With DFT-PBE, we obtain for CLi$_2$N$_2$ in I4/mmm, no. 139 a CBM effective mass of 0.76 m_e.